1. Co₃Ir (P-6m2): DFT-PBE c-axis Drude plasma frequency 4.599 eV, orientation-averaged ρλ product 6.923 10⁻¹⁶ Ω m², basal-plane ρλ 6.468 10⁻¹⁶ Ω m², ρ_0λ along c 8.057 10⁻¹⁶ Ω m²